Calculated properties

## LaLi3Al2 (space group P6/mmm), +0.5% uniaxial strain along [11-20]
revTPSS results
remark: doubtful: the cells may differ in a second way, such as a distortion that only some of them made, so their differences needn't come from the stated change
DOS within ~0.2 eV of EF: 0.690 states/eV per atom

## IrNi5 (space group P-62m, #189), -1.5% (0001) biaxial strain
rMS-RPBEl results
DOS within ~0.2 eV of EF: 1.295 states/eV per atom
spin polarization near the Fermi level: -48.57 %
largest atomic spin magnetic moment: 0.768 μ_B

## TiIrRhAl (space group I-4m2, #119), cell parameters taken from TiIrRhGa
r²SCAN+SOC results
DOS within ~0.2 eV of EF: 0.252 states/eV per atom
average Fermi velocity: 6.755 10⁵ m/s

## Sc4PAsBi2 (space group P2/m), -1% biaxial strain in the (010) plane
HSE06 results
DOS within ~0.2 eV of EF: 0.155 states/eV per atom

## HfTi2Ga4 (space group Immm, #71)
HSE06 results
DOS within ~0.2 eV of EF: 0.349 states/eV per atom

## MgAu5Ag2 (space group I4/mmm), -0.75% biaxial strain in the (100) plane
PBEsol results
DOS within ~0.2 eV of EF: 0.287 states/eV per atom
total energy per atom referenced to zero strain: 0.546 meV atom⁻¹
avg. in-plane stress (+ = tension): -0.764 GPa

## B2 cobalt monosilicide, +1% strain along the [111] axis, no transverse cell relaxation
PBEsol results
DOS within ~0.2 eV of EF: 0.903 states/eV per atom
average Fermi velocity: 2.458 10⁵ m/s
spin polarization near the Fermi level: -55.07 %
largest atomic spin magnetic moment: 0.486 μ_B
total energy per atom referenced to zero strain: 0.990 meV atom⁻¹
stress along the uniaxial loading direction (positive for tension): 3.210 GPa

## In3BN2P2 (space group P3m1, #156), -1.2% (0001) biaxial strain
TPSS results
DOS within ~0.2 eV of EF: 0.104 states/eV per atom

## NaC12, free-standing 2D crystal
r²SCAN results
DOS within ~0.2 eV of EF: 0.185 states/eV per atom

## AgCu (space group P4/mmm), -2.25% uniaxial strain along [110]
WC results
DOS within ~0.2 eV of EF: 0.287 states/eV per atom
average Fermi velocity: 10.01 10⁵ m/s

## Sr2IrPtGa4 (space group Amm2)
optB88-vdW results
DOS within ~0.2 eV of EF: 0.452 states/eV per atom

## Fe5Sn (space group P-3m1, #164), -4.5% (0001) biaxial strain
r²SCAN results
DOS within ~0.2 eV of EF: 0.582 states/eV per atom
spin polarization near the Fermi level: -35.87 %
largest atomic spin magnetic moment: 2.789 μ_B
total energy per atom referenced to zero strain: 62.00 meV atom⁻¹
avg. in-plane stress (+ = tension): -16.95 GPa

## Y5LiIn4 (space group P4/mmm, #123), at a pressure of 1 GPa
r²SCAN results
DOS within ~0.2 eV of EF: 0.621 states/eV per atom

## HfCoNiSi3 (space group R3m), +1% biaxial strain in the (0001) plane
r²SCAN results
DOS within ~0.2 eV of EF: 0.324 states/eV per atom
total energy per atom referenced to zero strain: 2.453 meV atom⁻¹
avg. in-plane stress (+ = tension): 2.768 GPa

## Nb3TaVN5 (space group Cm, #8), +2% (001) biaxial strain
r²SCAN results
remark: doubtful: the average over energy may be far from the value at the Fermi level itself, and can even change the other way
DOS within ~0.2 eV of EF: 0.090 states/eV per atom

## Mg2LuAu2Ga2 (space group R-3m, #166)
PBEsol results
DOS within ~0.2 eV of EF: 0.357 states/eV per atom